First-principles data

adlayer of MoCp on Mo/Si-terminated tetragonal MoSi2(110), slab area 1.25 × 10⁻¹⁴ cm² per cell by optB88-vdW//rev-vdW-DF2 (remark: not checked against measurements; lies above a mixture of thinner and denser layers in rev-vdW-DF2) => mean formation energy per adsorbate (1.6 per nm², against Mo(s), CH4(g) and H2(g)) 4.74 eV
adsorbed N(CH₃)₂ layer on N-terminated ε-phase TaN(101̄1), slab area 1.12 × 10⁻¹⁴ cm² per cell by RPBE//rev-vdW-DF2 (remark: not checked against measurements; a forced packing, past saturation) => mean formation energy per adsorbate (6.3 per nm², against CH4(g), NH3(g) and H2(g)) 2.69 eV, mean formation energy per adsorbate (7.1 per nm², against CH4(g), NH3(g) and H2(g)) 3.26 eV
an adlayer of CHC on Al-terminated γ-TiAl(110), 1.37 nm² cell by optB88-vdW//rev-vdW-DF2 (remark: not checked against measurements) => mean formation energy per adsorbate (0.7 per nm², against CH4(g) and H2(g)) 2.04 eV, mean formation energy per adsorbate (2.9 per nm², against CH4(g) and H2(g)) 2.05 eV, mean formation energy per adsorbate (4.4 per nm², against CH4(g) and H2(g)) 2.24 eV, mean formation energy per adsorbate (5.8 per nm², against CH4(g) and H2(g)) 2.40 eV, mean formation energy per adsorbate (7.3 per nm², against CH4(g) and H2(g)) 2.62 eV
N(CH₃)₂ adsorbed on IrSi(011) with Si termination (axes b < a < c), slab area 1.57 × 10⁻¹⁴ cm² per cell by optB88-vdW//rev-vdW-DF2 (remark: not checked against measurements) => mean formation energy per adsorbate (4.4 per nm², against CH4(g), NH3(g) and H2(g)) 0.71 eV, mean formation energy per adsorbate (5.1 per nm², against CH4(g), NH3(g) and H2(g)) 0.79 eV
PtSi(011) (axes b < a < c), Si-terminated, with an atomic I adlayer, slab area 1.58 × 10⁻¹⁴ cm² per cell by RPBE//rev-vdW-DF2 (remark: not checked against measurements; at best metastable in rev-vdW-DF2; lies above a mixture of thinner and denser layers in rev-vdW-DF2) => mean formation energy per adsorbate (8.2 per nm², against I2(g)) -0.42 eV
Al(CH₃)(ads) on RhAl(110), mixed Al–Rh termination, slab area 1.01 × 10⁻¹⁴ cm² per cell by rev-vdW-DF2 (remark: not checked against measurements; at best metastable in rev-vdW-DF2) => mean formation energy per adsorbate (9.9 per nm², against Al(s), CH4(g) and H2(g)) -0.19 eV
C adatom overlayer on Rh(111), slab area 1.01 × 10⁻¹⁴ cm² per cell by RPBE//rev-vdW-DF2 (remark: the surface itself rearranges) => mean formation energy per adsorbate (12.9 per nm², against CH4(g) and H2(g)) 2.96 eV
an adlayer of Al(CH3) on Ru(0001), 1.02 nm² cell by rev-vdW-DF2 (remark: not checked against measurements) => mean formation energy per adsorbate (1.0 per nm², against Al(s), CH4(g) and H2(g)) -1.04 eV, mean formation energy per adsorbate (5.9 per nm², against Al(s), CH4(g) and H2(g)) -1.25 eV, mean formation energy per adsorbate (6.9 per nm², against Al(s), CH4(g) and H2(g)) -1.26 eV, mean formation energy per adsorbate (8.8 per nm², against Al(s), CH4(g) and H2(g)) -1.12 eV, mean formation energy per adsorbate (9.8 per nm², against Al(s), CH4(g) and H2(g)) -0.97 eV, mean formation energy per adsorbate (11.8 per nm², against Al(s), CH4(g) and H2(g)) -0.53 eV
aluminum adlayer on aluminum-terminated Al₃Ti(110), slab area 1.4 × 10⁻¹⁴ cm² per cell by r2SCAN+rVV10//rev-vdW-DF2 (remark: not checked against measurements) => mean formation energy per adsorbate (0.7 per nm², against Al(s)) 0.07 eV, mean formation energy per adsorbate (2.1 per nm², against Al(s)) 0.01 eV, mean formation energy per adsorbate (4.3 per nm², against Al(s)) 0.01 eV, mean formation energy per adsorbate (6.4 per nm², against Al(s)) 0.01 eV, mean formation energy per adsorbate (17.1 per nm², against Al(s)) -0.01 eV
H adatom overlayer on Ir(211), slab area 1.09 × 10⁻¹⁴ cm² per cell by optB88-vdW//rev-vdW-DF2 => mean formation energy per adsorbate (0.9 per nm², against H2(g)) -0.71 eV, mean formation energy per adsorbate (5.5 per nm², against H2(g)) -0.75 eV, mean formation energy per adsorbate (9.1 per nm², against H2(g)) -0.60 eV, mean formation energy per adsorbate (11.0 per nm², against H2(g)) -0.57 eV, mean formation energy per adsorbate (12.8 per nm², against H2(g)) -0.52 eV, mean formation energy per adsorbate (14.6 per nm², against H2(g)) -0.48 eV
OH adsorbed on Si-terminated tetragonal WSi₂(112), slab area 1.24 × 10⁻¹⁴ cm² per cell by r2SCAN+rVV10//rev-vdW-DF2 (remark: not checked against measurements; the surface itself rearranges; at best metastable in rev-vdW-DF2; lies above a mixture of thinner and denser layers in rev-vdW-DF2) => mean formation energy per adsorbate (12.9 per nm², against H2O(g) and H2(g)) -1.11 eV
adlayer of SiH on the Si termination of TaSi₂(101̄2), slab area 1.53 × 10⁻¹⁴ cm² per cell by optB88-vdW//rev-vdW-DF2 (remark: not checked against measurements) => mean formation energy per adsorbate (0.7 per nm², against SiH4(g) and H2(g)) -0.55 eV, mean formation energy per adsorbate (2.0 per nm², against SiH4(g) and H2(g)) -0.62 eV, mean formation energy per adsorbate (3.9 per nm², against SiH4(g) and H2(g)) -0.60 eV, mean formation energy per adsorbate (5.9 per nm², against SiH4(g) and H2(g)) -0.49 eV, mean formation energy per adsorbate (9.8 per nm², against SiH4(g) and H2(g)) -0.29 eV
W(110) slab with a C₂H₅ adsorbate layer, slab area 1.14 × 10⁻¹⁴ cm² per cell by rev-vdW-DF2 => mean formation energy per adsorbate (0.9 per nm², against CH4(g) and H2(g)) 0.39 eV, mean formation energy per adsorbate (2.6 per nm², against CH4(g) and H2(g)) 0.44 eV, mean formation energy per adsorbate (3.5 per nm², against CH4(g) and H2(g)) 0.49 eV, mean formation energy per adsorbate (5.3 per nm², against CH4(g) and H2(g)) 0.58 eV, mean formation energy per adsorbate (6.1 per nm², against CH4(g) and H2(g)) 0.77 eV, mean formation energy per adsorbate (7.9 per nm², against CH4(g) and H2(g)) 1.08 eV
N(CH₃)₂ adlayer on the Si-terminated C54 TiSi₂(111) surface, slab area 1.36 × 10⁻¹⁴ cm² per cell by optB88-vdW//rev-vdW-DF2 (remark: not checked against measurements; the surface itself rearranges; may be far too high, as forms that rebuild the surface were set aside) => mean formation energy per adsorbate (6.6 per nm², against CH4(g), NH3(g) and H2(g)) 1.66 eV, mean formation energy per adsorbate (7.3 per nm², against CH4(g), NH3(g) and H2(g)) 1.85 eV, mean formation energy per adsorbate (8.1 per nm², against CH4(g), NH3(g) and H2(g)) 2.23 eV, mean formation energy per adsorbate (8.8 per nm², against CH4(g), NH3(g) and H2(g)) 2.79 eV
an adlayer of (CH3)3CN on Mo(111), 1.2 nm² cell by RPBE//rev-vdW-DF2 (remark: not checked against measurements; the surface itself rearranges; a forced packing, past saturation) => mean formation energy per adsorbate (5.8 per nm², against CH4(g), NH3(g) and H2(g)) 5.99 eV
atomic F adsorbed on Ru/Si-terminated RuSi(110) (CsCl structure), slab area 0.97 × 10⁻¹⁴ cm² per cell by r2SCAN+rVV10//rev-vdW-DF2 (remark: not checked against measurements; the surface itself rearranges; at best metastable in rev-vdW-DF2; may be too high, as it was run without spin) => mean formation energy per adsorbate (10.3 per nm², against F2(g)) -3.53 eV
an adlayer of SiH3 on Co/Si-terminated CoSi2(110), 1.21 nm² cell by RPBE//rev-vdW-DF2 (remark: not checked against measurements) => mean formation energy per adsorbate (0.8 per nm², against SiH4(g) and H2(g)) -0.58 eV, mean formation energy per adsorbate (2.5 per nm², against SiH4(g) and H2(g)) -0.59 eV, mean formation energy per adsorbate (3.3 per nm², against SiH4(g) and H2(g)) -0.57 eV, mean formation energy per adsorbate (4.1 per nm², against SiH4(g) and H2(g)) -0.54 eV, mean formation energy per adsorbate (4.9 per nm², against SiH4(g) and H2(g)) -0.52 eV, mean formation energy per adsorbate (5.8 per nm², against SiH4(g) and H2(g)) -0.33 eV
adlayer of OH on the Al termination of Al₃Ta(110), slab area 1.4 × 10⁻¹⁴ cm² per cell by r2SCAN+rVV10//rev-vdW-DF2 (remark: not checked against measurements; the surface itself rearranges; lies above a mixture of thinner and denser layers in rev-vdW-DF2) => mean formation energy per adsorbate (6.5 per nm², against H2O(g) and H2(g)) -1.52 eV, mean formation energy per adsorbate (8.6 per nm², against H2O(g) and H2(g)) -1.49 eV, mean formation energy per adsorbate (10.8 per nm², against H2O(g) and H2(g)) -1.51 eV, mean formation energy per adsorbate (15.1 per nm², against H2O(g) and H2(g)) -1.36 eV
an adlayer of N(CH3)2 on Al/Co-terminated CoAl(110), 0.91 nm² cell by RPBE//rev-vdW-DF2 (remark: not checked against measurements; a forced packing, past saturation) => mean formation energy per adsorbate (6.6 per nm², against CH4(g), NH3(g) and H2(g)) 3.92 eV
an adlayer of NH2 on Sc/Si-terminated ScSi(010) (axes c < a < b), 1.16 nm² cell by rev-vdW-DF2 (remark: not checked against measurements; the surface itself rearranges; may be far too high, as forms that rebuild the surface were set aside) => mean formation energy per adsorbate (12.0 per nm², against NH3(g) and H2(g)) -0.69 eV, mean formation energy per adsorbate (12.9 per nm², against NH3(g) and H2(g)) -0.62 eV, mean formation energy per adsorbate (13.8 per nm², against NH3(g) and H2(g)) -0.53 eV
an adlayer of atomic Ti on N/Ti-terminated TiN(100), 1.07 nm² cell by RPBE//rev-vdW-DF2 (remark: not checked against measurements) => mean formation energy per adsorbate (0.9 per nm², against Ti(s)) 2.40 eV, mean formation energy per adsorbate (11.2 per nm², against Ti(s)) 0.21 eV
an adlayer of CHC on Si-terminated TiSi(210) (axes b < c < a), 0.97 nm² cell by rev-vdW-DF2 (remark: not checked against measurements) => mean formation energy per adsorbate (1.0 per nm², against CH4(g) and H2(g)) 2.77 eV, mean formation energy per adsorbate (2.1 per nm², against CH4(g) and H2(g)) 2.77 eV, mean formation energy per adsorbate (3.1 per nm², against CH4(g) and H2(g)) 2.76 eV, mean formation energy per adsorbate (4.1 per nm², against CH4(g) and H2(g)) 2.77 eV
silicon adlayer on silicon-terminated Mo₃Si(110), slab area 1.35 × 10⁻¹⁴ cm² per cell by RPBE//rev-vdW-DF2 (remark: not checked against measurements) => mean formation energy per adsorbate (17.7 per nm², against SiH4(g) and H2(g)) 0.08 eV
an adlayer of CH3C on Si/Ti-terminated Ti5Si3(0001), 1.44 nm² cell by optB88-vdW//rev-vdW-DF2 (remark: not checked against measurements; its magnetic state may differ from rev-vdW-DF2's; the program warned about an electronic state) => mean formation energy per adsorbate (2.8 per nm², against CH4(g) and H2(g)) 0.96 eV, mean formation energy per adsorbate (5.6 per nm², against CH4(g) and H2(g)) 1.35 eV, mean formation energy per adsorbate (6.9 per nm², against CH4(g) and H2(g)) 1.50 eV, mean formation energy per adsorbate (8.3 per nm², against CH4(g) and H2(g)) 1.64 eV, mean formation energy per adsorbate (9.0 per nm², against CH4(g) and H2(g)) 1.80 eV
an adlayer of CHC on Si-terminated MnP-type RhSi(011) (axes b < a < c), 1.58 nm² cell by r2SCAN+rVV10//rev-vdW-DF2 (remark: not checked against measurements; the surface itself rearranges; lies above a mixture of thinner and denser layers in rev-vdW-DF2) => mean formation energy per adsorbate (5.1 per nm², against CH4(g) and H2(g)) 4.02 eV, mean formation energy per adsorbate (7.6 per nm², against CH4(g) and H2(g)) 4.21 eV
adlayer of CH₃O on the Si termination of Mo₅Si₃(110), slab area 1.01 × 10⁻¹⁴ cm² per cell by RPBE//rev-vdW-DF2 (remark: not checked against measurements; the surface itself rearranges) => mean formation energy per adsorbate (9.9 per nm², against CH4(g), H2O(g) and H2(g)) 1.35 eV
an adlayer of NH on Co/Si-terminated CoSi(100), 1.17 nm² cell by r2SCAN+rVV10//rev-vdW-DF2 (remark: not checked against measurements; the surface itself rearranges; at best metastable in rev-vdW-DF2; the slab's lower magnetic state isn't used) => mean formation energy per adsorbate (15.4 per nm², against NH3(g) and H2(g)) 0.43 eV, mean formation energy per adsorbate (17.1 per nm², against NH3(g) and H2(g)) 0.48 eV
adlayer of Me-amd on Ni/Si-terminated NiSi(010) (axes b < a < c), 1.16 nm² cell, Me-amd: N,N'-dimethylacetamidinate by optB88-vdW//rev-vdW-DF2 (remark: not checked against measurements) => mean formation energy per adsorbate (0.9 per nm², against CH4(g), NH3(g) and H2(g)) 2.08 eV, mean formation energy per adsorbate (1.7 per nm², against CH4(g), NH3(g) and H2(g)) 2.21 eV, mean formation energy per adsorbate (2.6 per nm², against CH4(g), NH3(g) and H2(g)) 2.33 eV, mean formation energy per adsorbate (3.5 per nm², against CH4(g), NH3(g) and H2(g)) 2.68 eV
CH(ads) on Al₃Sc(111), mixed Al–Sc termination, slab area 1.16 × 10⁻¹⁴ cm² per cell by optB88-vdW//rev-vdW-DF2 (remark: not checked against measurements; the surface itself rearranges; may be far too high, as forms that rebuild the surface were set aside) => mean formation energy per adsorbate (8.6 per nm², against CH4(g) and H2(g)) 1.09 eV, mean formation energy per adsorbate (9.5 per nm², against CH4(g) and H2(g)) 1.10 eV
adlayer of NH on the Si termination of NiSi₂(111), slab area 1.15 × 10⁻¹⁴ cm² per cell by rev-vdW-DF2 (remark: not checked against measurements) => mean formation energy per adsorbate (0.9 per nm², against NH3(g) and H2(g)) 0.39 eV
an adlayer of atomic B on Ni(111), 0.85 nm² cell by RPBE//rev-vdW-DF2 (remark: not checked against measurements; the surface itself rearranges; at best metastable in rev-vdW-DF2; may be far too high, as forms that rebuild the surface were set aside; the thin slab's top layer has slid) => mean formation energy per adsorbate (11.8 per nm², against BH3(g) and H2(g)) -1.06 eV, mean formation energy per adsorbate (14.2 per nm², against BH3(g) and H2(g)) -1.01 eV
an adlayer of SiF on Ni-terminated δ-Ni2Si(100) (axes b < a < c), 1.05 nm² cell by optB88-vdW//rev-vdW-DF2 (remark: not checked against measurements; the surface itself rearranges) => mean formation energy per adsorbate (12.4 per nm², against HF(g), SiH4(g) and H2(g)) -1.57 eV, mean formation energy per adsorbate (13.4 per nm², against HF(g), SiH4(g) and H2(g)) -1.47 eV